Computed values

r2SCAN+rVV10 predicts that the reaction ZrCl4 → ZrCl3* + Cl* (dissociative adsorption) on unterminated amorphous InGaZnO4 (1.16 nm² supercell) (remark: not checked against measurements; one patch of a glass that a learned potential made) has an E(pre-reaction complex) − E(surface) − E(gas-phase reactant) of -3.79 eV, a ΔE_rxn (separated reactants → product) of -3.44 eV and an E_product − E_separated reactants at the lowest-energy site found of -3.78 eV.
rev-vdW-DF2 predicts that an antiparallel heterostructure with MgBr2 as the upper layer and GaSe as the lower layer, going from AbbA BaC to AbbA CbA stacking by sliding (site letters run upward, cations lowercase and anions uppercase, layers constrained to equal in-plane lattice constants) (remark: not checked against measurements) has a unit cell length a of 3.800 angstrom, a change in the electrostatic potential jump, upper minus lower vacuum of 29.2 mV and an out-of-plane 2D switchable polarisation (magnitude of ΔPz/2) of 0.129 pC/m.
ωB97M-V//ωB97X-D3(BJ) predicts that the gas-phase dissociative ionization e⁻ + ScEt2(OH) → ScEt2⁺ (rearranged) + OH + 2 e⁻ (remark: not checked against measurements) has a thermochemical threshold at 0 K of 10.93 eV.
hybrid DFT (HSE06) predicts that N on Si's site with added H near the interface of pseudomorphic Si0.75Ge0.25 on Si(001) (depth in Si0.75Ge0.25 = 3.1 Å, relative to interface 1) (remark: one site in one model; not checked against measurements) has a passivation reaction energy Er (products minus reactants) using H2 molecules as the reference, with the Fermi level halfway between the Si0.75Ge0.25 band edges of -0.69 eV.
rev-vdW-DF2 predicts that an adlayer of cod on Ir(100) (1.86 nm² cell, cod: 1,5-cyclooctadiene) has a Φ at 2.7 adsorbates per nm² of 4.42 eV, a mean net charge per adsorbate from Bader analysis, coverage 2.7 per nm² of -0.16 e, a Φ at 3.2 adsorbates per nm² of 4.45 eV and a mean net charge per adsorbate from Bader analysis, coverage 3.2 per nm² of -0.15 e.
r2SCAN ΔSCF on r2SCAN+rVV10 geometries gives a C atom (in C11H20O2; bonded to O and 2 C, and to N of the surface) of reacted 2,2,6,6-tetramethyl-3,5-heptanedione (enol) (inserted into a surface Si-N bond) on amorphous Si3N4 slab terminated by NH2 (4.3 nm⁻²) and NH (4.3 nm⁻²) (surface coverage 0.43 nm⁻²) (remark: its lab check passed, but had no case like this; one small patch, and a learned potential made the glass; the surface is metastable, as it has a lower form; other products may be lower) a BE(C 1s) relative to E_vac of the surface prior to adsorption (single-line experimental calibration) of 291.18 eV.
RPBE on rescaled r2SCAN geometries predicts that a freestanding 3.99 nm thick membrane with (110) surface orientation, made of columbium in #229 (number of atomic layers N = 17) (remark: not checked against measurements) has an energy per atom relative to the bulk crystal at 0 K of 0.111 eV per atom and an excess energy per unit nominal surface area at 0 K of 1.92 J/m^2.
DFT (r2SCAN) gives vacancy-mediated beryllium diffusion in molybdenum hemicarbide in #60 (substituting for Mo, with an Mo vacancy partner, cell setting a < c < b) (remark: this method missed its lab check) an activation energy of diffusion at a fixed vacancy concentration of 2.13 eV.
optB88-vdW//rev-vdW-DF2 predicts that SiH3Cl(a) → SiH3(a) + Cl(a) on Si-terminated Mo3Si(110) predosed to a coverage of 5.9 I atoms/nm² (surface cell area 1.35 nm²) (remark: the same calculation in rev-vdW-DF2 missed its lab check on clean surfaces' barriers; it binds differently on the clean surface) has a difference in gas-referenced transition-state energy between the covered and clean surfaces (covered − clean) of 2.39 eV.
r2SCAN+rVV10 predicts that acetylacetone (enol) adsorbed on fluorinated α-Al2O3(1-102), with 8.2 terminal F and 8.2 bridging F per nm² (coverage 0.82 × 10¹⁴ cm⁻², molecular state) (remark: the surface is metastable, as it has a lower form; a bond of the surface opens) has a shortest O_ads–Al_surf bond distance of 1.74 angstrom, a min. d(H···F), H-bond with the adsorbed molecule's O-H as the donor of 1.65 angstrom, a maximum change in O–H bond length upon adsorption of -0.050 angstrom, a largest C-C bond length change, adsorbed minus free molecule of -0.027 angstrom and a maximum change in C–O bond length upon adsorption of 0.023 angstrom.
RPBE predicts that Si-for-Ta substitution at the (10-12) twin interface in WC-type TaN (0.69 nm² per solute atom) (remark: not checked against measurements) has a segregation energy at the most stable site, relative to a substitutional site in bulk TaN (negative = favorable segregation) of -1.70 eV.
r2SCAN+rVV10 predicts that a CuInP2S6-type monolayer of CuYP2S6 (uniform switching path, fixed lattice constants) (remark: not checked against measurements) has a polarization reversal barrier of 134.56 meV per 10-atom cell.
DFT (r2SCAN) predicts that a Ga atom (bonded to 4 O; 2.96 Å from the defect) at an O vacancy holding one H (charge +1; as H on metal; the missing O was bonded to 2 Ga and 2 Zn; nearest metals Zn at 1.7 Å, Ga at 1.9 Å, Ga at 2.3 Å, Zn at 2.4 Å and Ga at 3.4 Å) in a-InGaZnO (In:Ga:Zn = 1:3:2) (remark: not checked against measurements; a learned potential made the glass; without the cell's charged background, about 0.2 eV higher per unit of positive charge; with the core hole its sign may differ) has an initial-state contribution to the Ga 1s binding energy shift from the average over Ga atoms in the defect-free film of 0.17 eV and a Ga 1s BE shift (initial state only, same atom, defective minus pristine) of -0.04 eV.
r2SCAN+rVV10 gives CHF3 adsorbed on chlorinated monoclinic HfO2(-111), with 2.3 terminal Cl and 6.9 bridging Cl per nm² (coverage 0.76 per nm², intact) (remark: not checked against measurements) an adsorbate binding energy Eb (more negative = stronger binding) of -0.26 eV.
DFT (r2SCAN) gives ruthenium monosilicide in #221 (sheared along [001] on the (110) plane with hydrostatic pressure held at 8 GPa, remaining stresses relaxed, stress and strain referenced to the hydrostatically compressed crystal) (remark: past the first instability in r2SCAN) a strain perpendicular to the slip plane at a shear strain of 14% of 2.0 %, a strain perpendicular to the slip plane at a shear strain of 17.5% of 3.2 %, a strain perpendicular to the slip plane at a shear strain of 21% of 4.5 %, a strain perpendicular to the slip plane at a shear strain of 24.5% of 5.9 %, a strain perpendicular to the slip plane at a shear strain of 28% of 7.2 % and a strain perpendicular to the slip plane at a shear strain of 31.5% of 8.5 %.
DFT (r2SCAN) predicts that an O atom (neighbours Zn at 1.88 Å (which has 4 O), In at 2.06 Å (3 O), In at 2.14 Å (5 O); 2.91 Å from the defect) at an O vacancy with one H 3.6 Å away (charge 0; as H on metal; the missing O was bonded to 2 In and 2 Zn; the metals nearest to the vacant site are In at 1.9 Å, In at 2.2 Å, Zn at 2.3 Å, Zn at 2.5 Å and In at 3.5 Å) in a-InGaZnO (In:Ga:Zn = 1:1:4) (remark: a learned potential made the glass; it may ionize in a larger cell; this form is never the stable one in HSE06) has an atomic s spin population ρs in the PAW sphere of 0.007 electrons and an on-site p spin magnetisation within the PAW radius of 0.061 electrons.
DFT (r2SCAN) gives F solute at the Σ13 (431)/[-111] symmetrical tilt grain boundary of fcc Cu (substituted for Cu where the boundary is most open, one solute atom per 0.98 nm² of grain boundary) (remark: this method missed its lab check) an energy change on moving the solute from a substitutional site in bulk Cu to the segregation site of -0.64 eV.
HISS predicts that V_O containing one H in amorphous Ga_1Sn_2Zn_4O_x (averaged over sites) (remark: a learned potential made the glass; not checked against measurements) has a smallest single-jump barrier for metal-bonded H to form a hydroxyl group, charge state +1 of 1.60 eV and a lowest saddle-point energy relative to the initial site for one H hop between metals, q = +1 of 1.64 eV.
r2SCAN on HSE06 geometries gives a hydrogen–yttrium defect pair (H(i)–Y(Zr)) in ordered Hf0.5Zr0.5O2 in #7 (polar orthorhombic phase, Hf and Zr in alternate (001) planes, charge -1, spin 1/2, about C1 symmetry, nucleus: Zr with 7 O at 2.11 to 2.28 Å and 1 H at 2.50 Å, with the most spin) (remark: this charge is never the stable one) a local spin population from Voronoi analysis of 0.337 electrons.
r2SCAN+rVV10 gives one H2O molecule in glassy Y2Si2O7 (solute at rest in its lowest-energy site in one amorphous cell, centred 2.49 Å from the nearest atom of the solute-free host, minimum solute–host separation r(H–O) = 1.58 Å) (remark: a learned potential made the glass; for the intact gas, which may also react with the glass) a net charge of the molecule from Bader analysis of 0.00 e, a bond length (maximum over the molecule's bonds) of 1.005 angstrom, a max. atomic displ. (host atoms) of 0.14 angstrom and a ΔE_strain of the amorphous host of 0.32 eV.
r2SCAN on HSE06 geometries gives a vacancy–hafnium defect pair (VO–HfLa) in A-type lanthanum sesquioxide (charge -2, spin 3/2, on the O site with 4 La at a mean 2.39 Å, about C3v symmetry, nucleus: La with 6 O at 2.39 to 2.97 Å, with the most spin, mean of 3 alike) (remark: the ground state is unsure) a local spin population from Voronoi analysis of 0.471 electrons.
DFT-PBEsol predicts that the Ca4Zr3O10 member of the Ruddlesden-Popper homologous series ((001) film at +2% biaxial strain, space group Pc, the ideal Ruddlesden-Popper cell's axes a ≤ b) (remark: not checked against measurements; the Ruddlesden-Popper cell can't hold tilts that may lower it; the cell is polar, so this may be a frozen ferroelectric's response) has a P_ionic from formal oxidation states of 23.1 μC/cm2.
DFT (r2SCAN) predicts that a lithium–magnesium defect pair (Li(i)–Mg(Zn)) in zinc monoxide (charge +1, Cs symmetry, local vibrational mode: the 5th highest of 5, in a phonon gap) has a lesser of the fractional contributions to the mode kinetic energy from the 2 Zn neighbours 2.47 Å away from the Li of the defect of 0.03 and an angle between the c axis and the displacement of the defect Mg atom of 64 deg.
HISS gives an N vacancy near the interface of h-BN on monolayer WSe2 (1.9 Å into the h-BN from interface 1, at a site bonded to 3 B) (remark: one site in one model; shallow levels aren't counted; includes a wider rearrangement of the stack) a stable charge state across the band gap of monolayer WSe2 of 1 e.